Calculated properties

| compound | space group | system | theory | remark | result |
|---|---|---|---|---|---|
| In4Te2SeS | P3m1, No. 156 | neutral Vac_Te (site 1 of 2), 32-atom cell, from the pure elements | r²SCAN+D4 | - | formation energy 2.11 eV |
| CdAl2SO3 | R-3m, No. 166 | - | DFT (LDA) | - | calculated widest gap near the Fermi level 1.496 eV; calculated gap between filled and empty levels 1.496 eV |
| PtS2 | P-3m1 | Cl substituting for S, under -0.8% of biaxial strain in the (0001) plane, 1 in 18 | DFT (LDA) | - | calculated gap between filled and empty levels 0.000 eV |
| TaSnS4 | - | isolated sheet | DFT-PBEsol | - | calculated band gap 0.00 eV |
| Mn2GaB | Pmn21, No. 31 | - | SevenNet-l3i5 (machine-learned potential) | - | lowest optical phonon at the zone centre (negative if imaginary) 74.79 cm⁻¹ |
| (110) Fe2CoPd surface | P4/mmm, No. 123 | 5.7 Å film | DFT-PBE | - | magnetic moment 1.99 μB/atom |
| CoPtNi | I4mm, No. 107 | - | DFT-PBEsol | - | formation energy -0.04 eV/atom |
| AsPS3 | P21/c, No. 14 | isolated sheet, 2 layers | HSE06@PBE | - | calculated band gap 2.72 eV |
| (001) W2MoSi6 surface | C222, No. 21 | 13.2 Å film | MACE-MPA-0 (machine-learned potential) | - | surface energy 1.79 J/m2 |
| SnGeSi2O8 | Cmmm, No. 65 | neutral Vac_O (next to 1 Ge, 1 Si and 1 Sn), 24-atom cell | DFT-PBEsol | - | mean outward shift of the defect site's first shell of neighbours -0.103 Å; largest shift of a host atom 0.359 Å |
| NbSi3C4 | P3m1 | neutral Si-on-Nb antisite, 32-atom cell | DFT-r2SCAN | - | density of states within about 0.4 eV of the Fermi level 0.167 states/eV per atom |
| SnSi2CGe2 | P3m1 | Bi substituting for Ge (next to 3 Si and 1 Sn), 1 in 8 | LAK | doubtful: it includes the strain energy of another functional's geometry | substitution energy 2.25 eV |
| (110) fluorite SrF2 surface | - | 10.0 Å film | DFT (LDA) | - | electron affinity 1.06 eV |
| GeS2 | I-42d, No. 122 | neutral Vac_S, 24-atom cell, Ge-rich | DFT-r2SCAN | doubtful: it includes the strain energy of another functional's geometry | formation energy 1.14 eV |
| (11-20) Cd2AsCl surface | P3m1, No. 156 | 8.9 Å film | WC | doubtful: it includes the strain energy of another functional's geometry | surface energy 0.13 J/m2 |
| (001) MnP surface | Pnma, No. 62 | 8.7 Å film | DFT-r2SCAN | doubtful: it includes the strain energy of another functional's geometry | surface energy 1.78 J/m2 |